DFT results

TaNb2CN2 [Pm, no. 6]
functional: r2SCAN
remark: doubtful: it includes the strain energy of another functional's geometry
mixing energy relative to Ta3CN2 and Nb3CN2 in the Amm2 structure: -11.55 meV atom⁻¹